{"formula": "monoclinic molybdenum nitride Mo2N3", "sg": "Cm, no. 8", "case": "N_i⁰, 30-atom cell, N-rich", "xc": "DFT-PBEsol", "defect formation enthalpy ΔH_f [eV]": 3.45}
{"formula": "tetragonal magnesium nickel phosphide MgNi4P2", "sg": "P42/mnm, no. 136", "case": "P_Ni⁰, 28-atom cell, from the pure elements", "xc": "AM05", "remark": "doubtful: it includes the strain energy of another functional's geometry", "defect formation enthalpy ΔH_f [eV]": 1.36}
{"formula": "In6P5As", "sg": "Pm", "case": "neutral As-on-P antisite (site 3 of 5), 24-atom cell, from the pure elements", "xc": "DFT (LDA)", "remark": "doubtful: it includes the strain energy of another functional's geometry", "defect formation enthalpy ΔH_f [eV]": -0.02}
{"formula": "monoclinic Ga5N2P2Sb", "sg": "Cm, no. 8", "case": "V_Ga⁰ (site 3 of 5), 30-atom cell, from the pure elements", "xc": "rVV10", "remark": "doubtful: it includes the strain energy of another functional's geometry", "defect formation enthalpy ΔH_f [eV]": 1.64}
{"formula": "MgSc2Sn", "sg": "P4/mmm", "case": "neutral Sn vacancy, 32-atom cell, from the pure elements", "xc": "MACE-MPA-0 (machine-learned potential)", "defect formation enthalpy ΔH_f [eV]": 3.17}
{"formula": "monoclinic Pt-Cu compound Pt2Cu3", "sg": "Pm, no. 6", "case": "Cu_Pt⁰ (site 1 of 4), 30-atom cell, Cu-rich", "xc": "SevenNet-0 (machine-learned potential)", "defect formation enthalpy ΔH_f [eV]": 0.00}
{"formula": "hexagonal Cu-Al compound CuAl5", "sg": "P-6m2, no. 187", "case": "V_Al⁰ (site 3 of 3), 24-atom cell, Cu-rich", "xc": "PET-OMAD-S (machine-learned potential)", "defect formation enthalpy ΔH_f [eV]": 0.69}
{"formula": "triclinic cesium tin gallium fluoride CsSnGaF6", "sg": "P1, no. 1", "case": "V_F⁰ (site 1 of 6), 27-atom cell, from the pure elements", "xc": "DFT-HSE06", "remark": "doubtful: it includes the strain energy of another functional's geometry", "defect formation enthalpy ΔH_f [eV]": 5.35}
{"formula": "PtSiSb", "sg": "Pbca", "case": "neutral Pt-on-Sb antisite, 24-atom cell, from the pure elements", "xc": "DFT (LDA)", "remark": "doubtful: it includes the strain energy of another functional's geometry", "defect formation enthalpy ΔH_f [eV]": 1.79}
{"formula": "W2Mo2GeSi7", "sg": "Cm", "case": "neutral W vacancy (next to 2 Ge and 8 Si), 36-atom cell, from the pure elements", "xc": "DFT-HSE06", "remark": "doubtful: it includes the strain energy of another functional's geometry", "defect formation enthalpy ΔH_f [eV]": 3.34}
{"formula": "Hf3AlCN", "sg": "P-3m1", "case": "neutral Hf interstitial, 48-atom cell, from the pure elements", "xc": "DFT-HSE06", "remark": "doubtful: it includes the strain energy of another functional's geometry", "defect formation enthalpy ΔH_f [eV]": 2.34}
{"formula": "monoclinic ordered Ge1.5Si2.5C3", "sg": "Cm, no. 8", "case": "V_Si⁰ (site 4 of 5), 42-atom cell, from the pure elements", "xc": "PET-MAD-S 1.6 (machine-learned potential)", "defect formation enthalpy ΔH_f [eV]": 0.64}
{"formula": "monoclinic RbGeBr2I", "sg": "P21/m, no. 11", "case": "I_Ge⁰, 30-atom cell, from the pure elements", "xc": "PET-OMat-S (machine-learned potential)", "defect formation enthalpy ΔH_f [eV]": 1.26}
{"formula": "hafnium niobium tin sulfide HfNbSn2S8", "case": "Hf_Sn⁰ (site 1 of 2) in a sheet, 36-atom cell, from the pure elements", "xc": "SOGGA", "remark": "doubtful: it includes the strain energy of another functional's geometry", "defect formation enthalpy ΔH_f [eV]": -3.12}
{"formula": "monoclinic zirconium aluminum tin antimonide Zr10AlSnSb4", "sg": "C2, no. 5", "case": "V_Zr⁰ (6-fold site), 32-atom cell, from the pure elements", "xc": "DFT-r2SCAN", "defect formation enthalpy ΔH_f [eV]": 1.63}
{"formula": "La2Pt3NiSi4", "sg": "P-4m2", "case": "neutral Pt-on-La antisite, 30-atom cell, from the pure elements", "xc": "DFT-PBEsol", "defect formation enthalpy ΔH_f [eV]": 3.79}
{"formula": "orthorhombic I", "sg": "Cmcm, no. 63", "case": "I_i⁰, 32-atom cell, from the pure elements", "xc": "r²SCAN+D3(BJ)", "remark": "doubtful", "defect formation enthalpy ΔH_f [eV]": 1.53}
{"formula": "cubic Sc-Ta-Ru-Ir compound ScTaRuIr", "sg": "F-43m, no. 216", "case": "Ru_Sc⁰, 32-atom cell, from the pure elements", "xc": "DFT-r2SCAN", "defect formation enthalpy ΔH_f [eV]": 1.59}
{"formula": "tetragonal strontium calcium iridium silicide SrCaIr2Si2", "sg": "P4mm, no. 99", "case": "V_Si⁰ (site 1 of 2), 24-atom cell, from the pure elements", "xc": "SevenNet-0 (machine-learned potential)", "defect formation enthalpy ΔH_f [eV]": 2.66}
{"formula": "tetragonal potassium aluminum hydride K2AlH5", "sg": "P4/mmm, no. 123", "case": "Cu_i⁰, 32-atom cell, from the pure elements", "xc": "DFT-HSE06", "defect formation enthalpy ΔH_f [eV]": 2.06}
{"formula": "ZrPt6Cu", "sg": "P4/mmm", "case": "neutral Pt-on-Zr antisite, 32-atom cell, from the pure elements", "xc": "PET-MAD-S 1.6 (machine-learned potential)", "defect formation enthalpy ΔH_f [eV]": 4.89}
{"formula": "tetragonal LiYB4H16", "sg": "P-42m, no. 111", "case": "F_i⁰, 44-atom cell, from the pure elements", "xc": "rev-vdW-DF2", "defect formation enthalpy ΔH_f [eV]": -0.77}
{"formula": "tetragonal Mg-Y-Ga compound MgY4Ga3", "sg": "P4/mmm, no. 123", "case": "Y_Ga⁰ (site 1 of 3), 32-atom cell, from the pure elements", "xc": "DFT-HSE06", "remark": "doubtful: it includes the strain energy of another functional's geometry", "defect formation enthalpy ΔH_f [eV]": 2.60}
{"formula": "orthorhombic Ti-In compound Ti5In3", "sg": "Cmmm, no. 65", "case": "V_In⁰ (next to 4 In and 8 Ti), 32-atom cell, In-rich", "xc": "DFT (LDA)", "remark": "doubtful: it includes the strain energy of another functional's geometry", "defect formation enthalpy ΔH_f [eV]": 2.40}